At the r²SCAN+U ΔSCF level, monoclinic LaLuSiO<sub>5</sub> in P2<sub>1</sub>/c, monoclinic shows a Stokes shift of Ce(III) luminescence of 0.60 eV. According to r²SCAN+U ΔSCF, rhombohedral LaYI<sub>2</sub>Cl<sub>4</sub> in R32, rhombohedral (site: La1) has a Stokes shift of Ce(III) luminescence of 0.47 eV. At the PBEsol ΔSCF level, orthorhombic Gd<sub>3</sub>AlO<sub>6</sub> in Cmc2<sub>1</sub>, orthorhombic shows a Stokes shift of Ce(III) luminescence of 0.51 eV. At the PBEsol ΔSCF level, monoclinic Cs<sub>2</sub>LuYSi<sub>2</sub>S<sub>8</sub> in P2<sub>1</sub>, monoclinic shows a Stokes shift of Ce(III) luminescence of 0.32 eV. According to r²SCAN+U ΔSCF, rhombohedral Gd<sub>4</sub>Si<sub>3</sub>O<sub>12</sub> in R3, rhombohedral (site: Gd4) has a Stokes shift of Ce(III) luminescence of 1.05 eV. According to r²SCAN+U ΔSCF, tetragonal tristrontium silicate in P4/ncc, tetragonal has a Stokes shift of Ce(III) luminescence of 0.44 eV. At the r²SCAN+U ΔSCF level, monoclinic LaGdSiO<sub>5</sub> in P2<sub>1</sub>/c, monoclinic shows a Stokes shift of Ce(III) luminescence of 0.63 eV. According to r²SCAN+U ΔSCF, monoclinic Sr<sub>2</sub>LaAlO<sub>5</sub> in P2<sub>1</sub>/c, monoclinic has a Stokes shift of Ce(III) luminescence of 0.33 eV.